Simulation summary

We ran GGA-PBEsol on ordered Sn₀.₆Ge₀.₃Si₀.₁ in R3m, No. 160 ((0001) in-plane biaxial strain of +1.6%) and found that its calculated bandgap is 0.00 eV.

We ran GGA-PBE on α-GeTe in R3m and found that its calculated lowest direct bandgap is 0.497 eV.

We ran r²SCAN on Cd₅Hg₂SeTe₆ in Imm2, No. 44 ((001) in-plane biaxial strain of +3%) and found that its largest Te–ligand distance in the first coordination shell is 2.872 angstrom and its perpendicular strain ε_⊥ along the (001) normal is -4.269 %.

We ran r²SCAN on hcp indium and found that its D(E) averaged from about 0.2 eV below to about 0.2 eV above E_F is 0.441 states/eV per atom and its average Fermi velocity is 14.71 10⁵ m/s.

We ran TPSS on MgAg₄Cd₂Sn in R-3m, No. 166 (uniaxial strain ε = -1% along [0001]) and found that its D(E) averaged from about 0.2 eV below to about 0.2 eV above E_F is 0.267 states/eV per atom.

We ran rigid-ion Morse (force field) on MgZn7O8 in R3m (-1% biaxial strain in the (10-10) plane) and found that its atomic volume is 11.6 Å3/atom.

We ran PET-OMat-S (machine-learned potential) on ordered Al₀.₂₅In₀.₇₅P in Cm, No. 8 and found that its E_f is -0.31 eV per atom.

We ran LAK on a 2D sheet of bismuth telluride (Bi₂Te₃) and found that its EA is 4.38 eV.

When NdRh₃C in Pm-3m, No. 221 ((001) in-plane biaxial strain of -0.75%) is calculated with revPBE, the atomic volume is 15.2 Å3/atom.

We ran GGA-PBEsol on Mg2LuTaO6 in P4/mmm (remark: without LO-TO splitting) and found that its maximum zone-center phonon frequency (no LO-TO splitting) is 846 cm^-1.

When alpha-ScHO2 in Pnma is calculated with r2SCAN+D3(BJ), the E_f is -2.88 eV per atom. Experiment gives ScHO2 (orthorhombic) a formation enthalpy of -1093.3 kJ/mol (298 K).

When Pb₂TiSnO₆ in P4mm, No. 99 (uniaxial strain ε = +1% along [110]) is calculated with DFT-LDA (remark: doubtful: it relaxed to a cell whose proportions differ from the given one's by over 8%), the calculated lowest direct bandgap is 2.118 eV.

We ran GGA-PBE on CdZn₂Te₃ in Cm, No. 8 (Cm-ordered, unlike-pair fraction 50%) and found that its atomic volume is 31.7 Å3/atom.

When a sheet of MoS2 is calculated with PET-MAD-S 1.6+D3(BJ) (machine-learned potential) (remark: without LO-TO splitting), the maximum zone-center phonon frequency (no LO-TO splitting) is 438 cm^-1.

When Co2NiCu2 in R3m (-1% biaxial strain in the (0001) plane) is calculated with MACE-MPA-0 (machine-learned potential), the total energy per atom referenced to zero strain is 2.702 meV per atom and the average in-plane stress (σ_xx + σ_yy)/2 (tensile > 0) is -3.916 GPa.

When TiSiC₂ in R3m, No. 160 is calculated with HSEsol, the calculated lowest direct bandgap is 2.183 eV.